DFT results

According to r2SCAN+U+rVV10, monoclinic TlCaVBr<sub>6</sub> (C2/c, #15) has a volume of 33 Å³/atom.
According to DFT (r2SCAN), orthorhombic NbRuIrPt (Pmmm, #47) has a volume of 15 Å³/atom.